First-principles data

A surface In atom (bonded to 3 As, and to O of the adsorbate; 0.5 Å below the adsorbate-free surface's top heavy atom) beside intact adsorbed O2 on bare In0.5Ga0.5As(110) (coverage 0.69 per nm²) was studied in r2SCAN ΔSCF on r2SCAN+rVV10 geometries (remark: its lab check passed, but had no case like this; the alloy is an ordered stand-in; its calibration, in a metal, may not carry over; a bond of the surface opens), where its In 3d5/2 core ionization energy (relative to the vacuum level of the surface with no adsorbate, calibrated using one experimental peak) equals 449.26 eV.
CH3OH* → CH3* + OH* on CH2CHCHCH2/Mo(110) (CH2CHCHCH2 precoverage = 1.8 nm⁻²) (slab area 1.12 × 10⁻¹⁴ cm² per cell) was studied in optB88-vdW//rev-vdW-DF2 (remark: not checked against measurements; the layer has a lower arrangement that the search missed), where its reaction energy E_rxn, non-interacting separate adsorbates equals -1.86 eV.
Within r2SCAN+rVV10, CoCp2 adsorbed on bare MgO(100) (coverage 0.71 per nm², intact) is found to have a surface deformation energy of 0.03 eV, an E(adsorbate in adsorbed geometry) − E(relaxed free adsorbate) of 0.00 eV, an interaction energy of adsorbate and substrate frozen in their adsorbed geometries of -0.60 eV and a dispersion component of the adsorption energy from the nonlocal correlation functional of -0.34 eV.
Within ωB97M-V//ωB97X-D3(BJ), the gas-phase protolysis Mo(NH2)Cl4 + NH3 → Mo(NH2)2Cl3 + HCl (remark: this method missed its lab check on transition metals' reaction enthalpies) is found to have a ΔH_rxn at 298 K of 10.3 kJ/mol, a Gibbs free energy change for the reaction at 100 °C and 1 bar of 14.1 kJ/mol, a Gibbs free energy change for the reaction at 200 °C and 1 bar of 14.6 kJ/mol, a Gibbs free energy change for the reaction at 300 °C and 1 bar of 14.9 kJ/mol and a Gibbs free energy change for the reaction at 400 °C and 1 bar of 15.0 kJ/mol.
Within HSE06, manganese ad-atom on a single freestanding sheet of 2H-phase WS2 is found to have a preferred charge state when the Fermi level lies at the middle of the band gap of 1 e, a q_max (stable charge states) of 1 e and a lowest thermodynamically stable charge state of 0.00 e.
Within r2SCAN ΔSCF, Rh substituting for Zr (Rh_Zr) in m-ZrO2 (charge -3, atom: O with 2 Zr at 2.02 to 2.14 Å and 1 Rh at 2.09 Å, 2.1 Å from the defect) (remark: such values missed their lab check) is found to have an O 1s BE shift referenced to the same crystallographic site in the pristine host of -0.76 eV, an O 1s BE shift referenced to the mean over O sites in the pristine host of -0.99 eV, an O 1s initial-state CLS vs. the equivalent site in defect-free bulk of -0.51 eV and a final-state contribution to the O 1s core-level shift relative to the same site in the perfect crystal of -0.25 eV.
The reaction N-GaMe2* + NH3 + NH3 → N-GaMe(NH2)* + CH4 + NH3 (co-reactant's ligand exchange; following N-H* + GaMe3 → N-GaMe2* + CH4; the grafted Ga is bonded to one N and one NH2 of the surface) on GaN(10-10) with every surface Ga capped by one NH2 and every surface N by one H (simulation box cross-sectional area: 0.99 nm2) was studied in RPBE//r2SCAN+rVV10 (remark: r2SCAN+rVV10 missed its lab check on barriers; a higher saddle may lie on the way; a lower path may exist), where its activation energy from the adsorbed state equals 1.78 eV, its TS energy relative to isolated reactants equals 1.68 eV and its reverse barrier height measured from the adsorbed product state equals 2.30 eV.
Within rev-vdW-DF2//r2SCAN+rVV10, the etch step *InF3 + HF(g) → *InF3-F + H (on 1 O) (HF splitting its H-F bond) on fluorinated bixbyite In2O3(111), with 10.1 F per nm² (at a site with one In that starts bonded to O at 2.09, O at 2.17, O at 2.29, F at 2.11, F at 2.16 and F at 2.24 Å, 1.78 nm² cell) (remark: not checked against measurements; a surface atom is also pulled from its site; the surface has many forms, and lower ones may exist) is found to have a reaction energy ΔEr (product relative to isolated reactants) of -0.14 eV.